First-principles data

At the r²SCAN level, Gd2Co2Al in No. 71 shows a ⟨V_Bader⟩(Gd) of 18.7 Å^3, a ⟨V_Bader⟩(Co) of 20.7 Å^3 and a ⟨V_Bader⟩(Al) of 17.3 Å^3.
At the r²SCAN level, Mo3Mn in No. 223 shows a ⟨V_Bader⟩(Mo) of 15.9 Å^3 and a ⟨V_Bader⟩(Mn) of 12.2 Å^3.
At the r²SCAN level, TaVAl in No. 38 shows a ⟨V_Bader⟩(Ta) of 18.5 Å^3, a ⟨V_Bader⟩(V) of 13.4 Å^3 and a ⟨V_Bader⟩(Al) of 13.7 Å^3.
According to r2SCAN+rVV10, Y7IrBr12 in R-3 has a ⟨V_Bader⟩(Y) of 16.1 Å^3, a ⟨V_Bader⟩(Ir) of 39.9 Å^3 and a ⟨V_Bader⟩(Br) of 38.6 Å^3.